Within r²SCAN-D4//ωB97X-D3(BJ), the gas-phase dissociation In(OAc)2 → In(OAc) + OAc (remark: not checked against measurements) is found to have a bond dissociation energy D_0 of 2.04 eV.
the gas-phase dissociation GeH3(iBu) → GeH3 + iBu was studied in B2GP-PLYP-D3(BJ)//ωB97X-D3(BJ) (remark: not checked against measurements), where its bond dissociation energy D_0 equals 3.20 eV.
Within ωB97M-V//ωB97X-D3(BJ), the gas-phase dissociation IrH(chd) → Ir(chd) + H (chd: 1,3-cyclohexadiene) (remark: not checked against measurements) is found to have a bond dissociation energy D_0 of 3.81 eV.
Within B2GP-PLYP-D3(BJ)//ωB97X-D3(BJ), Ge(SH)2 → Ge(SH) + SH (gas phase) (remark: not checked against measurements) is found to have a bond dissociation energy D_0 of 3.27 eV.
Within B2GP-PLYP-D3(BJ)//ωB97X-D3(BJ), the dissociation of AsI3 into AsI2 and I in the gas phase (remark: not checked against measurements) is found to have a bond dissociation energy D_0 of 1.89 eV.
Within PBE0-D3(BJ)//ωB97X-D3(BJ), the dissociation of SiHCl2I into SiHClI and Cl in the gas phase (remark: not checked against measurements) is found to have a bond dissociation energy D_0 of 4.48 eV.
the gas-phase dissociation Mo(MeCp) → Mo + MeCp was studied in PBE0-D3(BJ)//ωB97X-D3(BJ) (remark: not checked against measurements), where its bond dissociation energy D_0 equals 2.08 eV.
Within PBE0-D3(BJ)//ωB97X-D3(BJ), the dissociation of AlHBr2 into AlBr2 and H in the gas phase (remark: not checked against measurements) is found to have a bond dissociation energy D_0 of 3.27 eV.
AcOH → HOCO + CH3 (gas phase) (parent molecule: acetic acid) was studied in ωB97M-V//ωB97X-D3(BJ) (remark: not checked against measurements), where its bond dissociation energy D_0 equals 4.10 eV.
the gas-phase dissociation SiPh(OMe) → SiPh + OCH3 was studied in PBE0-D3(BJ)//ωB97X-D3(BJ) (remark: not checked against measurements), where its bond dissociation energy D_0 equals 4.42 eV.
the dissociation of WFCl4 into WFCl3 and Cl in the gas phase was studied in r²SCAN-D4//ωB97X-D3(BJ) (remark: not checked against measurements), where its bond dissociation energy D_0 equals 3.27 eV.
the gas-phase dissociation GeMe2(tBu) → GeMe(tBu) + CH3 was studied in B2GP-PLYP-D3(BJ)//ωB97X-D3(BJ) (remark: not checked against measurements), where its bond dissociation energy D_0 equals 2.12 eV.
Within B2GP-PLYP-D3(BJ)//ωB97X-D3(BJ), the gas-phase dissociation SiPhCl3 → SiCl3 + Ph (remark: not checked against measurements) is found to have a bond dissociation energy D_0 of 4.43 eV.
the gas-phase dissociation CuClBr → CuBr + Cl was studied in CCSD(T)//ωB97X-D3(BJ) (remark: not checked against measurements), where its bond dissociation energy D_0 equals 2.46 eV.
the gas-phase dissociation Ga(NMe2)3 → Ga(NMe2)2 + NMe2 was studied in B2GP-PLYP-D3(BJ)//ωB97X-D3(BJ) (remark: not checked against measurements), where its bond dissociation energy D_0 equals 3.21 eV.
Within r²SCAN-D4//ωB97X-D3(BJ), the gas-phase dissociation AlCpH2 → AlCpH + H (remark: not checked against measurements) is found to have a bond dissociation energy D_0 of 3.18 eV.
the gas-phase dissociation AlF3(SMe2) → AlF3 + Me2S was studied in PBE0-D3(BJ)//ωB97X-D3(BJ) (remark: not checked against measurements), where its bond dissociation energy D_0 equals 1.34 eV.
the gas-phase dissociation Si(iPr)Cl3 → Si(iPr)Cl2 + Cl was studied in PBE0-D3(BJ)//ωB97X-D3(BJ) (remark: not checked against measurements), where its bond dissociation energy D_0 equals 4.69 eV.
Within ωB97M-V//ωB97X-D3(BJ), the gas-phase dissociation AuMe(CNMe) → AuMe + CNMe (CNMe: methyl isocyanide) (remark: not checked against measurements) is found to have a bond dissociation energy D_0 of 1.81 eV.
Within r²SCAN-D4//ωB97X-D3(BJ), the gas-phase dissociation ZnMe(NC4H8) → ZnMe + NC4H8 (ligand: pyrrolidino) (remark: not checked against measurements) is found to have a bond dissociation energy D_0 of 2.69 eV.
the gas-phase dissociation Ge(OH)(acac) → Ge(OH) + acac (acac: acetylacetonato) was studied in PBE0-D3(BJ)//ωB97X-D3(BJ) (remark: not checked against measurements), where its bond dissociation energy D_0 equals 4.00 eV.
Within PBE0-D3(BJ)//ωB97X-D3(BJ), the dissociation of OsOF into OsF and O in the gas phase (remark: not checked against measurements; includes a large, rough spin-orbit shift) is found to have a bond dissociation energy D_0 of 5.85 eV.
the gas-phase dissociation MoCl4(OEt) → MoCl3(OEt) + Cl was studied in PBE0-D3(BJ)//ωB97X-D3(BJ) (remark: not checked against measurements), where its bond dissociation energy D_0 equals 2.40 eV.
the gas-phase dissociation IrCp(CO)(CNMe) → IrCp(CNMe) + CO (CNMe: methyl isocyanide) was studied in ωB97M-V//ωB97X-D3(BJ) (remark: not checked against measurements; far from the other functionals; a ground state's spin is unsure), where its bond dissociation energy D_0 equals 2.82 eV.
the gas-phase dissociation GaMe2(SMe) → GaMe2 + SMe was studied in B2GP-PLYP-D3(BJ)//ωB97X-D3(BJ) (remark: not checked against measurements), where its bond dissociation energy D_0 equals 3.59 eV.
the dissociation of RuClBr into RuCl and Br in the gas phase was studied in B2GP-PLYP-D3(BJ)//ωB97X-D3(BJ) (remark: not checked against measurements; includes a large, rough spin-orbit shift), where its bond dissociation energy D_0 equals 3.39 eV.
Within r²SCAN-D4//ωB97X-D3(BJ), CH2OH → CH2 + OH (gas phase) (parent molecule: hydroxymethyl radical) (remark: not checked against measurements) is found to have a bond dissociation energy D_0 of 4.38 eV.
the gas-phase dissociation PH(CF3) → P(CF3) + H was studied in B2GP-PLYP-D3(BJ)//ωB97X-D3(BJ) (remark: not checked against measurements), where its bond dissociation energy D_0 equals 3.20 eV.
the gas-phase dissociation TiCl2(NEt2) → TiCl(NEt2) + Cl was studied in B2GP-PLYP-D3(BJ)//ωB97X-D3(BJ) (remark: not checked against measurements), where its bond dissociation energy D_0 equals 4.88 eV.
Within ωB97M-V//ωB97X-D3(BJ), the gas-phase dissociation n-C6H14 → nBu + C2H5 (parent molecule: hexane) (remark: not checked against measurements) is found to have a bond dissociation energy D_0 of 3.72 eV.
Within B2GP-PLYP-D3(BJ)//ωB97X-D3(BJ), the gas-phase dissociation IrMeF3 → IrF3 + CH3 (remark: not checked against measurements; a ground state's spin is unsure) is found to have a bond dissociation energy D_0 of 2.13 eV.
the gas-phase dissociation SiMe2(NMe2)2 → SiMe(NMe2)2 + CH3 was studied in r²SCAN-D4//ωB97X-D3(BJ) (remark: not checked against measurements), where its bond dissociation energy D_0 equals 3.57 eV.